Crystal & Symmetry & Theory & Volume [Å³/atom] \\
\hline
Li₄TiCO₆ & C2, no. 5 & MACE-MPA-0 (machine-learned potential) & 10 \\